BEEF-vdW run on monoclinic Cu5AgO2 in Cm (remark: doubtful: the cell and its end members may not have kept one structure) finished: ΔH_mix relative to Ag3O (P-31m) and Cu3O (P-31m) = 7.712 meV atom⁻¹